{"compound": "MoRu₅CoAl₅", "space_group": "I4̄m2", "method": "rev-vdW-DF2", "mean density of states in a window of roughly ±0.4 eV centred on E_F [states/eV per atom]": 0.498}
{"compound": "Hg₃SSe₂", "space_group": "P3m1", "method": "TM", "remark": "doubtful: it includes the strain energy of another functional's geometry", "ΔE_f [eV/atom]": -0.11}
{"compound": "Nb2MoRu", "space_group": "P4/mmm", "system": "on the lattice of Nb2MoCo", "method": "DFT-r2SCAN", "mean nearest-neighbour distance [Å]": 2.729, "mean distance d_avg of the 14 nearest atoms from the Ru site [Å]": 2.917}
{"compound": "Li2Lu2Pd2SnSi", "space_group": "R3m", "method": "DFT (LDA)", "conduction-band effective mass [m_e]": 0.43}
{"compound": "NbV₂Se₄Te₂", "space_group": "P3m1", "system": "non-spin-polarized", "method": "rev-vdW-DF2", "mean density of states in a window of roughly ±0.2 eV centred on E_F [states/eV per atom]": 1.309, "total energy referenced to the ferromagnetically initialised calculation [meV per V atom]": 53.76}
{"compound": "La₆GePb₂", "space_group": "Amm2", "method": "DFT-PBEsol", "mean density of states in a window of roughly ±0.2 eV centred on E_F [states/eV per atom]": 0.924}
{"compound": "MgHg₇S₄Se₄", "space_group": "P3m1", "method": "DFT-r2SCAN", "mass per unit volume [g/cm^3]": 7.079, "mean nearest-neighbour distance [Å]": 2.590, "unit cell dimension a [Å]": 4.263, "cell parameter along the c axis [Å]": 27.91, "mean distance d_avg of the 4 nearest atoms from the Hg site [Å]": 2.625}
{"compound": "HfAlGe", "space_group": "Cmcm", "method": "DFT-PBEsol", "ΔE_f [eV/atom]": -0.50}
{"compound": "SrEu₄Mg", "space_group": "P4/mmm", "system": "cell parameters taken from SrCa₄Mg", "method": "MACE-MPA-0 (machine-learned potential)", "C44 [GPa]": 18.29, "VRH Poisson's ratio": 0.222, "longitudinal acoustic velocity (polycrystalline average) [km s⁻¹]": 2.607, "v_t (polycrystal) [km s⁻¹]": 1.559, "θ_D from the mean sound velocity [K]": 149.5}
{"compound": "HfTi₃Se₈", "space_group": "C2/m", "system": "2 GPa", "method": "DFT-PBEsol", "mean density of states in a window of roughly ±0.4 eV centred on E_F [states/eV per atom]": 0.306}
{"compound": "CaAl₂", "space_group": "R3̄m", "method": "LAK", "mean density of states in a window of roughly ±0.2 eV centred on E_F [states/eV per atom]": 0.334}
{"compound": "W₄S₂Se₅Te", "space_group": "P3m1", "method": "DFT (LDA)", "ΔE_f [eV/atom]": -0.58}
{"compound": "Ba₃As₂S₈", "space_group": "P3̄m1", "system": "biaxially strained by +1.5% in the (0001) plane", "method": "HLE16", "strong-absorption edge at α = 10 × 10⁴ cm⁻¹ [eV]": 3.070, "optical reflectivity at a wavelength of 589 nm [%]": 16.12, "n(589 nm)": 2.342, "optical constant k at λ = 589 nm": 0.012, "n(193 nm)": 2.335, "optical constant k at λ = 193 nm": 1.901}
{"compound": "AlSeCl7", "space_group": "P1", "method": "rev-vdW-DF2", "ΔE_f [eV/atom]": -1.04}
{"compound": "BaCoSe2O8", "space_group": "R-3", "system": "spins 120° spiral", "method": "LDA+U", "magnetic moment per atom [μB per atom]": 0.00}
{"compound": "Pt2Si3", "space_group": "P63/mmc", "system": "+3% biaxial strain in the (10-10) plane", "method": "DFT-r2SCAN", "volume per atom [A^3/atom]": 16.4}